First-principles data

Within r2SCAN meta-GGA, Pr2GaSbO7 (space group Imma) is found to have an energy spacing of the two uppermost valence bands of 0.17 eV.